{"compound": "tetragonal TiAl(001)/orthorhombic PtSi(011)", "method": "r²SCAN+rVV10", "work of separation [J/m²]": 3.81, "shortest distance across [Å]": 2.39, "contact potential [eV]": -0.296}
{"compound": "orthorhombic Cu2SnTe3(010)/hexagonal C(0001), fit 2", "method": "r²SCAN+rVV10", "work of separation [J/m²]": 0.230, "shortest distance across [Å]": 3.56, "contact potential [eV]": 0.174}
{"compound": "monoclinic As2Te3(001)/orthorhombic K2Se3(100)", "method": "r²SCAN+rVV10", "work of separation [J/m²]": 0.253, "shortest distance across [Å]": 2.64, "interface dipole [eV]": 0.216}
{"compound": "cubic Co2MnGa(100)/cubic TmMg(100)", "method": "r²SCAN+rVV10", "work of separation [J/m²]": 3.99, "shortest distance across [Å]": 2.54, "contact potential [eV]": 1.05}
{"compound": "cubic PbTiO3(100)/hexagonal MoSe2(0001)", "method": "r²SCAN+rVV10", "work of separation [J/m²]": 0.511, "shortest distance across [Å]": 2.95, "interface dipole [eV]": 0.303}
{"compound": "Cu(001) deposited on Pb-terminated PbTiO3(100)", "method": "r²SCAN+rVV10", "remark": "this method failed a lab check: a work of adhesion's change between two substrates", "work of separation [J/m²]": 0.880, "work of adhesion (at most twice the metal's surface energy) [J/m²]": 0.881, "contact angle [degrees]": 124}
{"compound": "monoclinic TaSe3(001)/t-HfO2(100), fit 3", "method": "r²SCAN+rVV10", "remark": "this method failed a lab check: work of separation", "work of separation [J/m²]": 0.538}
{"compound": "Pt(111) deposited on K-terminated KMgF3(001)", "method": "r²SCAN+rVV10", "remark": "this method failed a lab check: a work of adhesion's change between two substrates", "work of separation [J/m²]": 0.400, "work of adhesion (at most twice the metal's surface energy) [J/m²]": 0.405, "contact angle [degrees]": 144}
{"compound": "orthorhombic Ni2Si(001)/monoclinic MgWO4(110)", "method": "r²SCAN+rVV10", "remark": "this method failed a lab check: work of separation", "work of separation [J/m²]": 1.23}
{"compound": "rhombohedral Ni3S2(10-11)/tetragonal AgLaOS(102)", "method": "r²SCAN+rVV10", "remark": "this method failed a lab check: work of separation", "work of separation [J/m²]": 1.30}
{"compound": "orthorhombic PdS2(001)/tetragonal BaTiO3(100)", "method": "r²SCAN+rVV10", "work of separation [J/m²]": 0.750, "shortest distance across [Å]": 2.67, "interface dipole [eV]": -0.638}
{"compound": "tetragonal MnO2(100)/rock-salt NiO(100)", "method": "r²SCAN+rVV10", "work of separation [J/m²]": 1.54, "shortest distance across [Å]": 1.94, "interface dipole [eV]": 2.49}